* WZrC2 (space group P-6): r²SCAN E_form -0.07 eV atom⁻¹
* PdPt5Ge3 (space group Amm2): PBEsol electronic DOS in a window of about ±0.4 eV centered on the Fermi energy 0.231 states/eV per atom, polycrystalline shear modulus in the Voigt-Reuss-Hill approximation 41.11 GPa, VRH Young's modulus 115.7 GPa, highest phonon frequency at q = 0 for the cell used in the calculation 252.3 cm⁻¹, Hill-averaged Poisson ratio 0.407, aggregate compressional wave velocity VP 4.070 km s⁻¹
* Ga4AlP4Sb (space group Imm2): r²SCAN lattice parameter a 3.950 Å, unit-cell parameter b 19.80 Å, c-axis length 5.583 Å, crystallographic density Dx 4.194 g/cm^3, mean nearest-neighbor separation 2.389 Å, mean P–neighbor distance (4 nearest neighbors) 2.382 Å
* SiSn (space group P6_3mc), pressurized to 1 GPa: PBEsol lattice parameter a 4.203 Å, c-axis length 6.927 Å, crystallographic density Dx 4.601 g/cm^3, mean nearest-neighbor separation 2.578 Å, smallest first-neighbour distance of silicon 2.578 Å, longest Si–neighbour distance in the first coordination sphere 2.591 Å
* MgHgGe2As4 (space group I-4), under uniaxial strain of +2.4% in the [001] direction: HSE06 cell volume per atom 25.2 Å3/atom
* Mg3Zn3S5Se (space group P3m1): r2SCAN+D3(BJ) mh* (harmonic average over directions) 0.468 m0
* TiIrSi2 (space group Pmc2_1): r²SCAN lattice parameter a 3.835 Å, unit-cell parameter b 4.636 Å, c-axis length 6.346 Å, crystallographic density Dx 8.720 g/cm^3, mean nearest-neighbor separation 2.390 Å
* Ti3Mn2Fe (space group P4/mmm): PBEsol cell volume per atom 12.6 Å3/atom
* ScZn5 (space group F-43m): PBEsol E_form -0.12 eV atom⁻¹
* Y4HfZrN6 (space group C2/m), -3.6% biaxial strain in the (001) plane: PBEsol lowest optical-branch frequency at the BZ center (negative for an imaginary mode) 136.4 cm⁻¹
* RbK2LaCl6 (space group R3), under uniaxial strain of +4.5% in the [0001] direction, other dimensions fixed: r2SCANh theoretical Eg^dir 6.668 eV
* Sr2ScNbO6 (space group C2/m), shear strain of +3.6% between the [001] and [010] directions: MACE-MPA-0 (machine-learned potential) strain energy 3.133 meV atom⁻¹, shear stress σs 2.095 GPa
* AgHg2Ga (space group R3m): HSE06 electronic DOS in a window of about ±0.2 eV centered on the Fermi energy 0.282 states/eV per atom, Fermi-surface average of vF 9.542 10⁵ m/s
* Mg2SnSiN4 (space group I-42m), pressurized to 20 GPa: PBE0 theoretical Eg^dir 4.638 eV
* Li2Nb2Se3Te (space group P3m1): MS-PBEl mh* (harmonic average over directions) 0.727 m0
* TiZn5Sb (space group P4/mmm): LDA electronic DOS in a window of about ±0.2 eV centered on the Fermi energy 0.538 states/eV per atom